First-principles data

compound; symmetry; functional; result
rhombohedral Rh4SbAs3Se4; R3; DFT-PBEsol; average volume per atom 18 Å^3/atom
MgZnSe2; Pmma; PET-MAD-S 1.6 (machine-learned potential); "G_VRH 17.84 GPa; VRH Young's modulus 48.22 GPa; Poisson's ratio νH in the Hill approximation 0.352; longitudinal wave speed cL in a polycrystal 4.140 km/s; vt (polycrystal) 1.980 km/s; Debye characteristic temperature from elastic data 234.5 K"